With PBEsol, we obtain for a vacancy on the O sublattice of wurtzite BeO (neutral) (remark: a lower structure may have been missed; this charge state may not be the stable one) a distance from the vacant site to Be (the 4 nearest Be) of 1.60 Å.